DFT results

With r2SCAN+rVV10, we obtain for Tl2HSeBr (P21/m) (-1.2% biaxial strain in the (001) plane) a V/N of 27 Å3/atom.
With r2SCAN, we obtain for GeSi3 (P3m1, No. 156) (-1.2% (0001) biaxial strain) a lattice constant a of 3.819 Å, a cell length c of 6.415 Å, a density ρ of 3.215 g/cm^3, a mean nearest-neighbour distance of 2.353 Å, a shortest bond length from Ge to its first coordination sphere of 2.363 Å and a maximum first-shell Ge–neighbour separation r_max of 2.408 Å.
With MACE-MPA-0 (machine-learned potential), we obtain for rhombohedral lanthanum iron oxide (-2.4% (0001) biaxial strain) a strain energy of 15.96 meV/atom and an average in-plane normal stress (+ tensile, − compressive) of -8.541 GPa.
Calculations on Zr3SSe3Te2 (P3m1) with r2SCAN yield a density of states N(E) averaged over approximately EF ± 0.2 eV of 0.170 states/eV per atom.